Calculated properties

According to r²SCAN+rVV10, GaBi (#225) has an electronic density of states N(EF) with SO coupling of 0.42 per eV per atom.

According to r2SCAN, Y4Ni3Ag (#25) has a modulus of elasticity in shear of 22.8 GPa, a Young's modulus of elasticity of 62.4 GPa, a Poisson's ratio of 0.37, a theoretical density of 6.28 g cm⁻³, a modulus of hydrostatic compression of 77.3 GPa and a universal anisotropy index A^U of 0.55.

At the HSE06 level, AgVO3 (#148) shows a theoretical band gap of 2.68 eV.

According to r2SCAN, Sr2BiInO6 (#14) has a zz component of the Sr electric-field-gradient tensor in its principal axis system of -5.16 ×10²¹ V/m², an EFG asymmetry (Sr) of 0.30, a magnitude of the Sr quadrupole coupling constant of 38.1 MHz, a highest ν_NQR(Sr) of 6.30 MHz, a zz component of the Bi electric-field-gradient tensor in its principal axis system of 3.09 ×10²¹ V/m² and an EFG asymmetry (Bi) of 0.73.

At the r2SCAN level, Ti4RhIn3 (#123) shows a plasma frequency ωp of 2.93 eV, an RMS Fermi velocity of 2.63 ×10⁵ m/s, a λ × ρ0 of 17.2 ×10⁻¹⁶ Ω m², a minimum plasma frequency of 1.61 eV, a highest plasma frequency ωp in any direction of 3.40 eV and a figure of merit ρλ along the optimal transport axis of 12.6 ×10⁻¹⁶ Ω m².

At the r2SCAN level, LaSc2Pt4Al (#166) shows a lightness in the CIE L*a*b* color space of 84, an a* value of -5, a b* value of 20 and a C* value in CIELAB color space of 20.

According to r2SCAN, Sr2CaPd4Ga3 (#115) has a D(EF) of 0.53 per eV per atom.

According to r2SCAN, ZrBeGe (#194) has a mean net atomic charge of Zr from Bader analysis of 1.47 e, a mean net atomic charge of Be from Bader analysis of 1.19 e and a mean net atomic charge of Ge from Bader analysis of -2.67 e.

At the r2SCAN level, Sr2Ni2In (#15) shows a zz component of the Sr electric-field-gradient tensor in its principal axis system of 6.21 ×10²¹ V/m², an EFG asymmetry (Sr) of 0.79, a magnitude of the Sr quadrupole coupling constant of 45.8 MHz, a highest ν_NQR(Sr) of 7.23 MHz, a zz component of the Ni electric-field-gradient tensor in its principal axis system of 0.65 ×10²¹ V/m² and an EFG asymmetry (Ni) of 0.60.

According to r²SCAN+rVV10, Sr2ZnSbP (#36) has an electron m* (∥ c) of 0.40 m_e, an electron m* (∥ a) of 0.47 m_e and an electron effective mass along b of 4.0 m_e.

According to r²SCAN+rVV10, K2ReCl4F2 (I4/mmm) has an effective mass of electrons of 13.00 m_e.

At the r²SCAN+rVV10 shifted to the HSE06 gap level, C7H15NO4 (P21) shows a refractive index at 589 nm for light polarized at 36° to a of 1.57, a real part of the refractive index for E ∥ b at 589 nm of 1.61 and an index of refraction at 589 nm for light polarized 52° from the c-axis of 1.62.

At the r²SCAN+U level, MgGaVO4 (#91) shows a formation energy relative to the convex hull of 0.0 meV atom⁻¹ and a theoretical density of 4.81 g cm⁻³.

According to r2SCAN, Zr6MoAu (#139) has a heat of formation of -0.12 eV per atom.

According to r²SCAN+rVV10, LiZnI3 (#2) has a zz component of the Li electric-field-gradient tensor in its principal axis system of -0.062 ×10²¹ V/m², an EFG asymmetry (Li) of 0.48, a magnitude of the Li quadrupole coupling constant of 0.060 MHz, a highest ν_NQR(Li) of 0.031 MHz, a zz component of the Zn electric-field-gradient tensor in its principal axis system of -3.83 ×10²¹ V/m² and an EFG asymmetry (Zn) of 0.54.

According to r²SCAN+rVV10, KCe3S6 (#11) has a saturation magnetisation μ_0M_s of 0.001 T and a spin polarization at the Fermi level of 0.0 %.